Relaxed structures from a DFT study of the reaction Ir(C2H4)2(Cp)* → Ir(C2H4)(Cp)* + C2H4* on Ir(111) precovered with 3.7 NH per nm²

They can include metastable forms and reference structures, such as a clean host or a free molecule. Learned potentials proposed many of the starting structures, and made any amorphous part.

A slab (H6Ir150N6), relaxed in rev-vdW-DF2 with the first 100 atoms held:
162
Lattice="13.643 0 0 -6.8215 11.8152 0 0 0 32.5" pbc="T T F"
Ir 1.364 0.788 6
Ir 4.093 0.788 6
Ir 6.821 0.788 6
Ir 9.55 0.788 6
Ir 12.279 0.788 6
Ir 0 3.151 6
Ir 2.729 3.151 6
Ir 5.457 3.151 6
Ir 8.186 3.151 6
Ir 10.914 3.151 6
Ir -1.364 5.514 6
Ir 1.364 5.514 6
Ir 4.093 5.514 6
Ir 6.822 5.514 6
Ir 9.55 5.514 6
Ir -2.729 7.877 6
Ir 0 7.877 6
Ir 2.729 7.877 6
Ir 5.457 7.877 6
Ir 8.186 7.877 6
Ir -4.093 10.24 6
Ir -1.364 10.24 6
Ir 1.364 10.24 6
Ir 4.093 10.24 6
Ir 6.822 10.24 6
Ir 0 0 8.228
Ir 2.729 0 8.228
Ir 5.457 0 8.228
Ir 8.186 0 8.228
Ir 10.914 0 8.228
Ir -1.364 2.363 8.228
Ir 1.364 2.363 8.228
Ir 4.093 2.363 8.228
Ir 6.822 2.363 8.228
Ir 9.55 2.363 8.228
Ir -2.729 4.726 8.228
Ir 0 4.726 8.228
Ir 2.729 4.726 8.228
Ir 5.457 4.726 8.228
Ir 8.186 4.726 8.228
Ir -4.093 7.089 8.228
Ir -1.364 7.089 8.228
Ir 1.364 7.089 8.228
Ir 4.093 7.089 8.228
Ir 6.821 7.089 8.228
Ir -5.457 9.452 8.228
Ir -2.729 9.452 8.228
Ir 0 9.452 8.228
Ir 2.729 9.452 8.228
Ir 5.457 9.452 8.228
Ir 0 1.575 10.456
Ir 2.729 1.575 10.456
Ir 5.457 1.575 10.456
Ir 8.186 1.575 10.456
Ir 10.914 1.575 10.456
Ir -1.364 3.938 10.456
Ir 1.364 3.938 10.456
Ir 4.093 3.938 10.456
Ir 6.822 3.938 10.456
Ir 9.55 3.938 10.456
Ir -2.729 6.301 10.456
Ir 0 6.301 10.456
Ir 2.729 6.301 10.456
Ir 5.457 6.301 10.456
Ir 8.186 6.301 10.456
Ir -4.093 8.665 10.456
Ir -1.364 8.665 10.456
Ir 1.364 8.665 10.456
Ir 4.093 8.665 10.456
Ir 6.821 8.665 10.456
Ir -5.457 11.027 10.456
Ir -2.729 11.027 10.456
Ir 0 11.027 10.456
Ir 2.729 11.027 10.456
Ir 5.457 11.027 10.456
Ir 1.364 0.788 12.684
Ir 4.093 0.788 12.684
Ir 6.821 0.788 12.684
Ir 9.55 0.788 12.684
Ir 12.279 0.788 12.684
Ir 0 3.151 12.684
Ir 2.729 3.151 12.684
Ir 5.457 3.151 12.684
Ir 8.186 3.151 12.684
Ir 10.914 3.151 12.684
Ir -1.364 5.514 12.684
Ir 1.364 5.514 12.684
Ir 4.093 5.514 12.684
Ir 6.822 5.514 12.684
Ir 9.55 5.514 12.684
Ir -2.729 7.877 12.684
Ir 0 7.877 12.684
Ir 2.729 7.877 12.684
Ir 5.457 7.877 12.684
Ir 8.186 7.877 12.684
Ir -4.093 10.24 12.684
Ir -1.364 10.24 12.684
Ir 1.364 10.24 12.684
Ir 4.093 10.24 12.684
Ir 6.822 10.24 12.684
Ir 2.732 0 14.906
Ir 5.457 0.001 14.863
Ir 8.187 0.003 14.911
Ir 10.912 0.002 14.871
Ir 13.639 0 14.901
Ir 12.281 2.35 14.914
Ir 1.366 2.362 14.881
Ir 4.096 2.355 14.927
Ir 6.808 2.361 14.914
Ir 9.556 2.365 14.907
Ir 0.004 4.732 14.906
Ir 2.737 4.727 14.913
Ir 5.46 4.727 14.861
Ir 8.183 4.728 14.906
Ir 10.911 4.726 14.89
Ir -1.364 7.08 14.899
Ir 1.364 7.089 14.868
Ir 4.093 7.082 14.906
Ir 6.828 7.079 14.912
Ir 9.549 7.088 14.895
Ir -5.458 9.455 14.896
Ir -2.723 9.459 14.899
Ir 0.001 9.452 14.91
Ir 2.73 9.452 14.906
Ir 5.455 9.455 14.896
Ir 5.446 1.561 17.127
Ir 8.192 1.629 17.066
Ir 10.924 1.632 17.143
Ir -1.32 3.911 17.081
Ir 1.365 3.956 17.072
Ir 2.732 6.301 17.147
Ir -1.411 8.631 17.056
Ir 4.133 8.646 17.064
Ir -4.1 8.725 17.075
Ir 6.827 8.671 17.071
Ir -0.012 1.605 17.168
Ir 2.724 1.609 17.165
Ir 4.043 3.917 17.151
Ir 6.829 3.904 17.164
Ir 9.545 3.915 17.169
Ir -2.692 6.321 17.177
Ir -0.06 6.275 17.158
Ir 8.192 6.347 17.164
Ir 5.46 6.352 17.151
Ir 1.361 8.718 17.172
Ir -5.464 10.999 17.169
Ir -2.729 10.987 17.163
Ir 0.051 11 17.182
Ir 2.677 11.001 17.175
Ir 5.469 10.99 17.163
N 10.903 0.014 18.354
N 1.355 0.79 18.402
N 5.444 4.735 18.358
N 9.561 5.524 18.394
N 1.336 7.095 18.363
N -1.35 11.799 18.385
H 10.904 0.026 19.378
H 1.35 0.769 19.426
H 5.44 4.745 19.383
H 9.566 5.519 19.418
H 1.331 7.091 19.388
H -1.351 11.804 19.409
